Simulation summary

We ran transition-state theory on HSE06-D3(BJ)//r2SCAN+rVV10 on the reaction [C4H4N]* + MoCl5 → Cl* + [C4H4N]MoCl4 at a full inhibitor layer of pyrrole (bound by pyrrole + OH* → C4H4N* + H2O; 2.7 per nm²), less one molecule per cell, on amorphous Al2O3 with 7.2 OH/nm² (1.11 nm² supercell, gas pressure 10 Pa) (remark: not checked against measurements; in the adsorbed product the ligand only bridges to the surface; one patch of a glass that a learned potential made; the slab has a lower form; with estimated vibrations) and found that its activation energy from the local Arrhenius slope for gaseous product desorption at 400 °C is 1.05 eV and its decadic logarithm of the rate constant for release of the gaseous product from the surface in s⁻¹ at 400 °C is 10.6.
When the reaction O-H* + MoO2Br2 → O-MoO2Br* + HBr on methyl-functionalized amorphous SiO2 (model of SiOCH) with 2.8 Si-CH3/nm² and 1.4 OH/nm² (1.45 nm² supercell, gas pressure 10 Pa) is calculated with transition-state theory on rev-vdW-DF2//r2SCAN+rVV10 (remark: not checked against measurements; one patch of a glass that a learned potential made; the slab may have a lower form), the activation energy from the local Arrhenius slope for gaseous product desorption at 250 °C is 0.22 eV and the decadic logarithm of the rate constant for release of the gaseous product from the surface in s⁻¹ at 250 °C is 12.6.